First-principles data

[PBEsol] (10-10)-oriented hexagonal Laves phase MgIr2 surface, 13.4 Å thick film: surface energy = 2.07 J/m²
[HSE06] BaRh2Zn in R3m, (11-20) surface, 10.9 Å film (remark: doubtful: it includes the strain energy of another functional's geometry): surface energy = 1.11 J/m²
[r2SCAN] Mg2Cd2S3Se in Cm, (010) surface, 8.2 Å film: surface energy = 0.48 J/m²
[rev-vdW-DF2] (100)-oriented PtCu3 surface in I4/mmm, 3.7 Å thick film (remark: doubtful: it includes the strain energy of another functional's geometry): surface energy = 1.95 J/m²
[HSE06] (110)-oriented MnFeAl2 surface in Fm-3m, 6.1 Å thick film (remark: doubtful: it includes the strain energy of another functional's geometry): surface energy = 1.09 J/m²
[PBEsol] (010)-oriented ScHf2NiCu2Al3 surface in Amm2, 11.1 Å thick film: surface energy = 2.29 J/m²
[HSE06] (110)-oriented SrCaO2 surface in P4/mmm, 7.4 Å thick film: surface energy = 0.56 J/m²
[vdW-DF3-opt2] (100)-oriented TiCuGeSi surface in P4/nmm, 9.0 Å thick film (remark: doubtful: it includes the strain energy of another functional's geometry): surface energy = 2.06 J/m²
[PET-OMAD-S (machine-learned potential)] La2Ag2SiSn in P3m1, (11-20) surface, 9.3 Å film: surface energy = 1.01 J/m²
[PET-OMAD-S (machine-learned potential)] (101)-oriented Nb5WMo4 surface in P4/mmm, 12.5 Å thick film: surface energy = 3.17 J/m²
[MACE-MPA-0 (machine-learned potential)] Sr5S4Se in C2/m, (100) surface, 18.4 Å film: surface energy = 1.03 J/m²
[LDA] Pd3AsSe in C2/m, (100) surface, 15.3 Å film (remark: doubtful: it includes the strain energy of another functional's geometry): surface energy = 0.70 J/m²
[HSE12+SOC] (001)-oriented Ca2AgN surface in Cmcm, 4.9 Å thick film (remark: doubtful: it includes the strain energy of another functional's geometry): surface energy = 0.57 J/m²
[vdW-DF2] Tl4InBr5 in I4/m, (110) surface, 22.0 Å film (remark: doubtful: it includes the strain energy of another functional's geometry): surface energy = 0.23 J/m²
[SevenNet-0 (machine-learned potential)] LiCe2O3H in Immm, (100) surface, 3.4 Å film: surface energy = 0.64 J/m²
[r²SCAN-L] KGaH2 in Cmcm, (001) surface, 18.0 Å film (remark: doubtful: it includes the strain energy of another functional's geometry): surface energy = 0.62 J/m²
[HSE06] (110)-oriented Fr2Pd3Te4 surface in Fmmm, 6.0 Å thick film (remark: doubtful: it includes the strain energy of another functional's geometry): surface energy = 0.46 J/m²
[HISS] (110)-oriented Mg3RhCu2 surface in P4/mmm, 6.6 Å thick film (remark: doubtful: it includes the strain energy of another functional's geometry): surface energy = 1.24 J/m²
[r²SCAN+SOC] (001)-oriented Mg4YAg surface in Pmma, 22.9 Å thick film (remark: doubtful: it includes the strain energy of another functional's geometry): surface energy = 1.01 J/m²
[HSE06] (100)-oriented HfAgGe2 surface in P4/nmm, 5.8 Å thick film (remark: doubtful: it includes the strain energy of another functional's geometry): surface energy = 1.58 J/m²
[r2SCAN] (001)-oriented Sc3Se2S2 surface in C2/m, 19.1 Å thick film: surface energy = 0.48 J/m²
[PET-OMat-S (machine-learned potential)] (111)-oriented Ti6In2N surface in Fm-3m, 4.8 Å thick film: surface energy = 1.46 J/m²
[r2SCAN] (110)-oriented Zr2AuB2 surface in Cmmm, 12.2 Å thick film: surface energy = 2.54 J/m²
[r2SCAN] (001)-oriented Nb6Mo5Rh surface in Immm, 6.8 Å thick film: surface energy = 3.04 J/m²
[EAM (force field)] W5Mo in P4/mmm, (110) surface, 6.7 Å film: surface energy = 2.50 J/m²
[LDA] (101)-oriented YNi2Cu4 surface in I4/mmm, 11.3 Å thick film (remark: doubtful: it includes the strain energy of another functional's geometry): surface energy = 2.05 J/m²
[HSE06] Zr2Pd2AlSb in I-42d, (110) surface, 8.8 Å film (remark: doubtful: it includes the strain energy of another functional's geometry): surface energy = 1.84 J/m²
[GAM] (11-20)-oriented RhTeS2 surface in R-3m, 5.3 Å thick film (remark: doubtful: it includes the strain energy of another functional's geometry): surface energy = 0.43 J/m²
[PBEsol+SOC] (0001)-oriented MnPt2Ni9 surface in P-3m1, 6.2 Å thick film: surface energy = 1.98 J/m²
[PBEsol] (110)-oriented Al2O3 surface in C2/c, 9.3 Å thick film: surface energy = 1.32 J/m² [experiment: Al2O3 (phase not stated): mean surface energy = 0.905 J/m² (face)]
[PBEsol] (100)-oriented La2Ni2Ga surface in Cmmm, 9.8 Å thick film: surface energy = 1.24 J/m²
[LDA] (100)-oriented HfIr8 surface in I4/mmm, 8.2 Å thick film (remark: doubtful: it includes the strain energy of another functional's geometry): surface energy = 3.80 J/m²